Computed values

When a Sc2ZnGa(110) slab in Fm-3m, cubic (7.0 Å thin film) is calculated with r2SCAN, the average nearest-neighbor distance is 2.864 Å, the geometric slab thickness excluding atomic radii is 4.764 Å and the smallest interatomic separation is 2.852 Å.

We ran r2SCAN on a neutral sulfur-site vacancy in BaHSI in P63mc, hexagonal (cell size N_atoms = 32) and found that its calculated largest energy gap near the Fermi level is 3.809 eV and its calculated HOMO-LUMO gap is 3.809 eV.

We ran GW (G0W0 from r2SCAN) on a bromine dopant on an oxygen site in 2H-BaNiO3 in P63/mmc, hexagonal (doped with 8.33% bromine) and found that its calculated largest energy gap near the Fermi level is 2.130 eV and its calculated HOMO-LUMO gap is 2.130 eV.

We ran SevenNet-l3i5 (machine-learned potential) on a Co2Ge(001) slab in P4/nmm, tetragonal (5.8 Å thin film) and found that its specific surface energy is 1.22 J/m2.

We ran HSE06 on a neutral silicon-site vacancy (next to 3 Si and 1 Sn) in ordered Sn0.6Ge0.1Si0.3 in R3m, rhombohedral (cell size N_atoms = 30) and found that its DOS within ~0.4 eV of E_F is 0.209 states/eV per atom.

When a neutral aluminum-site vacancy (8-fold site) in CrFe5Al4 in P4/mmm, tetragonal (cell size N_atoms = 40) is calculated with PBEsol, the DOS within ~0.4 eV of E_F is 1.058 states/eV per atom, the spin polarization around the Fermi energy is -34.90 %, the cell spin magnetic moment is 9.077 μB and the largest local spin magnetic moment μ_spin is 1.447 μB.

We ran r2SCAN on a magnesium dopant on an aluminum site (site 3 of 3) in InGa4Al3N8 in Cm, monoclinic (1/9 substitution) and found that its ΔE_sub is 3.17 eV.

We ran rev-vdW-DF2 on Ga substituting for Al in La2PtAl in R3m (1 in 8) and found that its DOS within ~0.4 eV of E_F is 0.752 states/eV per atom.

When a neutral In-on-P antisite (site 1 of 4) in In2GaP3 in Pmm2 (24-atom cell) is calculated with r2SCAN (remark: doubtful: the moment doesn't fit the electron count, so bands are partly filled on this k-mesh), the cell spin magnetic moment is 0.778 μB and the largest local spin magnetic moment μ_spin is 0.136 μB.

We ran HSE06 on a (001) film of AuIn (~13 Å thick) and found that its vacuum work function is 4.39 eV.

We ran rVV10 on Hf2SnS6 in P-31m (remark: doubtful: the gap is so narrow that the bands may be inverted) and found that its CBM effective mass is 0.49 m_e.

When a neutral chlorine-site vacancy in Rb2MnHgCl6 in R-3, rhombohedral (cell size N_atoms = 30) is calculated with HISS (remark: not the ground state), the calculated largest energy gap near the Fermi level is 1.382 eV, the calculated HOMO-LUMO gap is 1.161 eV, the cell spin magnetic moment is 14 μB and the largest local spin magnetic moment μ_spin is 4.562 μB.

When a neutral copper-site vacancy in Cu6InO8Cl in Fm-3m, cubic (cell size N_atoms = 32) is calculated with r2SCAN, the average outward relaxation of the first-neighbor shell around the defect is 0.182 Å and the largest host-atom relaxation distance is 0.249 Å.

When SrScSb in P4/nmm, tetragonal is calculated with r2SCAN+SOC (remark: doubtful: it includes the strain energy of another functional's geometry), the formation energy from the elements is -0.93 eV atom⁻¹.

We ran HSE06 on a BaPtAl2(11-20) slab in R3m, rhombohedral (10.9 Å thin film) (remark: doubtful) and found that its DOS within ~0.2 eV of E_F is 0.365 states/eV per atom.

When a MgTiCuIn(110) slab in P4mm, tetragonal (10.7 Å thin film) is calculated with r2SCAN, the average nearest-neighbor distance is 2.673 Å, the geometric slab thickness excluding atomic radii is 9.022 Å and the smallest interatomic separation is 2.500 Å.